{"compound": "Au2O7Te2", "space_group": "Pba2, #32", "method": "r2SCAN+rVV10", "elastic constant (C11) [GPa]": 61.7, "elastic constant (C12) [GPa]": 43.2, "elastic constant (C13) [GPa]": 14.8, "elastic constant (C22) [GPa]": 147, "elastic constant (C23) [GPa]": 42.9, "elastic constant (C33) [GPa]": 53.7}
{"compound": "Al2CaN6Si2Sr", "space_group": "P1, #1", "method": "r²SCAN", "elastic constant (C44) [GPa]": 102, "elastic constant (C55) [GPa]": 97.2, "elastic constant (C66) [GPa]": 99.2, "elastic constant (C14) [GPa]": 21.5, "elastic constant (C15) [GPa]": 3.3, "elastic constant (C16) [GPa]": 2.0}